Calculated properties

B33 ZrNi was studied in r²SCAN, where its electrical resistivity along the a axis at 300 K equals 20 μΩ·cm, its resistivity ρ<sub>b</sub> at T = 300 K equals 28 μΩ·cm and its ρ<sub>c</sub>(300 K) equals 29 μΩ·cm. As measured, ZrNi (amorphous) has a resistivity of 184 μΩ cm (metallic glass).

Within r²SCAN, tetragonal ErGa<sub>6</sub> (P4/nbm) is found to have an electrical resistivity along the a axis at 300 K of 21 μΩ·cm and a ρ<sub>c</sub>(300 K) of 50 μΩ·cm.